DFT results

According to r²SCAN+U, V4OF11 (No. 5) has a site moments (O) of 0.18 μB.
At the DFT-r2SCAN level, HoNi2Ge2 (No. 139) shows a states at the Fermi level of 0.60 per eV per atom.